Compound & Space group & Functional & Remark & Energy of mixing ΔE_mix (reference states: NbRu3 and TaRu3, both in space group Pm-3m) [meV/atom] \\
\hline
ordered Ta0.25Nb0.75Ru3 & Im-3m, #229 & WC & doubtful: it includes the strain energy of another functional's geometry & -0.382 \\